DFT results

a-SiO2 with a surface OH coverage of 4.1 per nm², (1,3-cyclohexadiene)(p-cymene)ruthenium adsorbed on a full inhibitor layer of (dimethylamino)trimethylsilane (bound by SiMe3(NMe2) + H* → SiC3H9* + C2H7N; 2.8 per nm²), simulation cell cross-section 1.45 nm²
functional: ωB97M-V//r2SCAN+rVV10
remark: not checked against measurements; one patch of a glass that a learned potential made; the slab has a lower form
ΔE_ads for the molecularly adsorbed state (negative = stable): -0.87 eV

bare Cu(111), tetrakis(dimethylamido)hafnium adsorbed on a full inhibitor layer of butylphosphonic acid (bound by BuPO3H2 → PC4H10O3* + ½ H2; 5.4 per nm²), 1.48 nm² cell
functional: r2SCAN+rVV10
remark: not checked against measurements
ΔE_ads for the molecularly adsorbed state (negative = stable): -0.54 eV

bare tungsten(110), Mo(CO)6 adsorbed on a full inhibitor layer of butylphosphonic acid (bound by BuPO3H2 → PC4H10O3* + ½ H2; 5.4 per nm²), simulation cell cross-section 1.48 nm²
functional: rev-vdW-DF2//r2SCAN+rVV10
remark: not checked against measurements
ΔE_ads for the molecularly adsorbed state (negative = stable): -0.43 eV

a-Si3N4 with 4.3 NH2/nm² and 4.3 NH/nm², methoxo(methyl)bis(methylcyclopentadienyl)hafnium adsorbed on a full inhibitor layer of acetic acid (bound by AcOH + NH2* → C2H3O2* + NH3; 4.3 per nm²), less one molecule per cell,, simulation cell cross-section 1.16 nm²
functional: HSE06-D3(BJ)//r2SCAN+rVV10
remark: not checked against measurements; one patch of a glass that a learned potential made; the slab has a lower form
ΔE_ads for the molecularly adsorbed state (negative = stable): -1.11 eV

a-Al2O3 with a surface OH coverage of 7.2 per nm², MoF6 adsorbed on a full inhibitor layer of butylphosphonic acid (bound by BuPO3H2 + OH* → PC4H10O3* + H2O; 5.4 per nm²), less one molecule per cell,, simulation cell cross-section 1.11 nm²
functional: HSE06-D3(BJ)//r2SCAN+rVV10
remark: not checked against measurements; includes a rearrangement of the surface; one patch of a glass that a learned potential made; the reference layer relaxed to a lower form; the slab has a lower form
ΔE_ads for the molecularly adsorbed state (negative = stable): -0.90 eV

bare ruthenium(0001), tetraisopropoxohafnium adsorbed on a full inhibitor layer of (dimethylamino)trimethylsilane (bound by SiMe3(NMe2) → SiC5H14N* + ½ H2; 1.9 per nm²), simulation cell cross-section 1.57 nm²
functional: optB88-vdW//r2SCAN+rVV10
remark: not checked against measurements
ΔE_ads for the molecularly adsorbed state (negative = stable): -0.77 eV

bare molybdenum(110), HfCl4 adsorbed on a full inhibitor layer of trimethoxy(propyl)silane (bound by Si(nPr)(OMe)3 → SiC5H13O2* + CH2O* + ½ H2; 2.0 per nm²), less one molecule per cell,, simulation cell cross-section 1.54 nm²
functional: optB88-vdW//r2SCAN+rVV10
remark: not checked against measurements; it binds more strongly between the inhibitors
ΔE_ads for the molecularly adsorbed state (negative = stable): -2.43 eV

bare TiN(100) surface, bis(ethylbenzene)molybdenum adsorbed, simulation cell cross-section 1.16 nm²
functional: optB88-vdW//r2SCAN+rVV10
remark: not checked against measurements; a structure isn't fully relaxed
ΔE_ads for the molecularly adsorbed state (negative = stable): -1.31 eV

amorphous HfO2 with 6.7 OH per nm², tricarbonyl(trimethylenemethane)ruthenium adsorbed on a full inhibitor layer of bis(dimethylamino)dimethylsilane (bound by SiMe2(NMe2)2 + H* → SiC4H12N* + C2H7N; 1.7 per nm²), 1.19 nm² cell
functional: HSE06-D3(BJ)//r2SCAN+rVV10
remark: not checked against measurements; one patch of a glass that a learned potential made
ΔE_ads for the molecularly adsorbed state (negative = stable): -0.61 eV